crystal	system	functional	remark	base-10 logarithm of the reaction rate in s⁻¹ per unoccupied site, starting from the gaseous reactant at 1 Torr and 25 °C	base-10 logarithm of the reaction rate in s⁻¹ per unoccupied site, starting from the gaseous reactant at 1 Torr and 250 °C	base-10 logarithm of the reaction rate in s⁻¹ per unoccupied site, starting from the gaseous reactant at 1 Torr and 600 °C	log₁₀[k(25 °C)/s⁻¹] for reaction from the adsorbed complex	log₁₀[k(250 °C)/s⁻¹] for reaction from the adsorbed complex	log₁₀[k(600 °C)/s⁻¹] for reaction from the adsorbed complex
α-cristobalite SiO2(101) with 4.9 single silanols per nm²	etch step (*O)2SiCl2 + Cl2(g) → (*O)SiCl3 + *OCl (Cl2 breaking the Si-O back bond; once the site has reacted with 1 HCl), 1.63 nm² cell	transition-state theory on HSE06-D3(BJ)//r2SCAN+rVV10 with a ωB97M-V cluster correction	r2SCAN+rVV10 missed its lab check on barriers; a lower path may exist; this method's largest rise lies between other states	-50.2	-27.9	-15.9	-45.4	-21.0	-8.0